Calculations on NaTi2BrCl8 (space group P21/m) (temperature: 300) with r2SCAN+U+rVV10 yield a maximum directional κL at room temperature from the r2SCAN+U phonon Boltzmann transport equation of 0.77 W/mK, an average κL at room temperature without isotope scattering (r2SCAN+U, phonon BTE) of 0.60 W/mK, a four-phonon contribution to the total scattering rate of heat-carrying phonons at room temperature (BTE, r2SCAN+U) of 21.2 %, a MFP above which phonons contribute half of κL at room temperature from the Boltzmann transport equation with r²SCAN+U of 5.0 nm, an a-axis lattice thermal conductivity κ_lat at room temperature (r2SCAN+U, phonon BTE) of 0.52 W/mK and a b-axis lattice thermal conductivity κl at room temperature from Boltzmann transport theory at the r²SCAN+U level of 0.77 W/mK.
With r2SCAN, we obtain for BaRh3Ga2 (space group P6/mmm) a K0 of 126 GPa.
Calculations on Sc2Si3 (space group P6/mmm) with r2SCAN yield a plasma frequency anisotropy ωp,mid/ωp,max along the principal axes of 1, a total solar absorptance of a smooth, flat surface of 46 %, a T_vis (daylight, 10 nm thick film) of 22 %, a plasmonic quality factor −ε1/ε2 at 633 nm of 0.00, a R at 633 nm of 52 % and a 633 nm reflectivity contrast between light polarizations of 5 points.
With HSE06, we obtain for CuW2N3 (space group P-3m1) a calculated direct band gap of 0.12 eV.